Calculated properties

bare Ru(0001) vs. a-TiO2 (4.1 OH/nm²), initial uptake of tricarbonyl(trimethylenemethane)ruthenium with no inhibitor, precursor pressure of 10 Pa
functional: transition-state theory on rev-vdW-DF2//r2SCAN+rVV10 (no better than guessing on published processes)
remark: this method missed its lab check on sticking probabilities; first steps on ideal surfaces, not a film's selectivity; one patch of a glass that a learned potential made; the limits are for a further step that takes 1 s or no time; this approach missed its lab check on selectivity; uptake on Ru(0001) may be too high
lower bound on log10 of the ratio of uptake rates, Ru(0001) to TiO2, at 350 °C: 8.3
orders of magnitude by which uptake on Ru(0001) is faster than on TiO2 at 350 °C, upper limit: 10.7